Computed values

orthorhombic BaTiO3, -2.4% biaxial strain in the (100) plane
functional: PBE
lowest optical phonon frequency at Γ (imaginary shown as negative): -201.2 1/cm

tetragonal Ag2TiMoO6 in P4/mmm, no. 123
functional: PBE
lowest optical phonon frequency at Γ (imaginary shown as negative): -229.3 1/cm

hexagonal MoP
functional: BLYP
lowest optical phonon frequency at Γ (imaginary shown as negative): 349.7 1/cm

tetragonal Ga4P3As in P-4m2, no. 115, on the lattice of In4P3As
functional: r²SCAN
lowest optical phonon frequency at Γ (imaginary shown as negative): 67.31 1/cm

rhombohedral CdHgSSe in R3m, no. 160, +1.6% uniaxial strain along [0001]
functional: Stillinger-Weber (force field)
lowest optical phonon frequency at Γ (imaginary shown as negative): 64.46 1/cm

orthorhombic SnSi2Ge3 in Imm2, no. 44, -1% uniaxial strain along [001]
functional: r²SCAN
lowest optical phonon frequency at Γ (imaginary shown as negative): 72.90 1/cm

hexagonal SiO2 in P6_222, no. 180
functional: non-SCC DFTB (tight binding)
lowest optical phonon frequency at Γ (imaginary shown as negative): -52.46 1/cm

tetragonal Pb2ZrTiO6 in P4/mmm, no. 123, started as P4/mmm
functional: MACE-MPA-0 (machine-learned potential)
lowest optical phonon frequency at Γ (imaginary shown as negative): -255.9 1/cm

TaNiAl2 in I4/mmm
functional: PET-OMat-S (machine-learned potential)
lowest optical phonon frequency at Γ (imaginary shown as negative): 40.55 1/cm

rhombohedral BeGeAs2 in R3m, no. 160
functional: PET-MAD-S 1.6 (machine-learned potential)
lowest optical phonon frequency at Γ (imaginary shown as negative): 75.41 1/cm

TaTe2, 2D form
functional: r²SCAN
lowest optical phonon frequency at Γ (imaginary shown as negative): 109.8 1/cm

orthorhombic TiTa2Al9 in Fmmm, no. 69, +1% biaxial strain in the (001) plane
functional: PET-OMat-S (machine-learned potential)
lowest optical phonon frequency at Γ (imaginary shown as negative): 81.26 1/cm

trigonal ZrTa in P-3m1, no. 164
functional: PBEsol
lowest optical phonon frequency at Γ (imaginary shown as negative): -95.54 1/cm

CdI2, 2D form
functional: LDA
lowest optical phonon frequency at Γ (imaginary shown as negative): 54.31 1/cm

rock-salt CaSe, +2.25% shear strain between [001] and [110]
functional: PBEsol
lowest optical phonon frequency at Γ (imaginary shown as negative): 180.6 1/cm
direction-averaged optical dielectric constant: 5.845
polarization-averaged long-wavelength refractive index: 2.418
observed: unstrained CaSe (B1, Fm-3m): refractive index = 2.274 (at 589 nm); unstrained CaSe (rock-salt, Fm-3m): electronic permittivity = 5.1

rhombohedral Ta2Si3C5 in R3m, no. 160
functional: MACE-MPA-0 (machine-learned potential)
lowest optical phonon frequency at Γ (imaginary shown as negative): 10.28 1/cm